Simulation summary

tetragonal LaNaOTe [P4/nmm, No. 129] by DFT (r2SCAN) => E_f -2.4 eV atom⁻¹
hexagonal Hf5Zn [P-62m, No. 189] by hybrid DFT (HSE06) => volume 21 A^3/atom